Calculated properties

FeCoNi2 in Pmm2 by PBEsol => longest Ni–neighbour distance in the first coordination sphere 2.493 angstrom
RuNiGe2 in Pmn2_1, (010) in-plane biaxial strain of -2% by r²SCAN => longest Ni–neighbour distance in the first coordination sphere 2.558 angstrom, strain component in the direction normal to (010) 1.949 %